DFT results

## monoclinic Cu6Sn5(112) surface
RPBE results
surface energy: 0.57 J/m²